rhombohedral Ir2RhY4 (R-3m) was studied in r2SCAN meta-GGA, where its volume-specific absorption cross-section σ_abs/V of a small sphere in H₂O (400–700 nm) equals 21 μm²/μm³ and its volume-specific absorption cross-section σ_abs/V of a small sphere in H₂O (700–1350 nm) equals 5.5 μm²/μm³. monoclinic CaSbO2I (P2_1/m) was studied in r2SCAN meta-GGA, where its zz component of the Ca electric-field-gradient tensor in its principal axis system equals -2.83 ×10²¹ V/m², its Ca-site field-gradient asymmetry parameter equals 0.27, its size of the Ca NMR quadrupolar coupling C_Q equals 2.79 MHz, its frequency of the uppermost Ca NQR line equals 0.594 MHz, its zz component of the Sb electric-field-gradient tensor in its principal axis system equals -32.5 ×10²¹ V/m² and its Sb-site field-gradient asymmetry parameter equals 0.60. orthorhombic Cu5Pd6Sc (Cmmm) was studied in r2SCAN meta-GGA, where its imaginary part of the interband dielectric function at 3 eV equals 13 and its imaginary part of the interband dielectric function at 5 eV equals 6.2. Ag2SbBr6 (Pnnm) was studied in r2SCAN+rVV10, where its colour parameter L* equals 47, its CIELAB a* equals 1, its color parameter b* equals -4 and its chroma (C*_ab) equals 4.